Computed values

r²SCAN with HSE06 band edges run on IGZO (ZnInGaO4) in R3m, Y_{Zn} center (remark: a further charge may be stable; this method missed its lab check) finished: highest stable charge state = 1 e, lower limit of the stable charge states = 0.00 e
transition-state theory on r²SCAN+rVV10 run on a-SiO2 with an OH site density of 4.1 sites/nm², bis(ethylcyclopentadienyl)ruthenium adsorbed on a full inhibitor layer of benzotriazole (bound by benzotriazole + OH* → C6H4N3* + H2O; 2.1 per nm²), 1.45 nm² supercell, gas pressure 10 Pa (remark: not checked against measurements; one patch of a glass that a learned potential made; the slab has a lower form; with estimated vibrations) finished: log10 of the equilibrium site occupancy (fraction of sites) by the intact molecule at 250 °C, neglecting reactions = -5.1